With DFT (r2SCAN), we obtain for MnZrTiSe4 in #8 a band center ε_4p − E_F of occupied Se states of -3.75 eV.

With r2SCAN+rVV10, we obtain for La4SbAs2P in #10 a band center ε_3p − E_F of occupied P states of -1.61 eV.

With r2SCAN+rVV10, we obtain for Cs3Ce3SnSe8 in R-3m a band center ε_5s − E_F of occupied Sn states of -6.86 eV, a 5p orbital population per Sn atom (occupied states) of 1.9, a 4p orbital population per Se atom (occupied states) of 4.7 and a band center ε_4p − E_F of occupied Se states of -2.29 eV.

Calculations on TlMnTiS3 in #63 with DFT (r2SCAN) yield a band center ε_3d − E_F of occupied Ti states of -2.86 eV, a 3p orbital population per S atom (occupied states) of 4.8 and a band center ε_3p − E_F of occupied S states of -3.80 eV.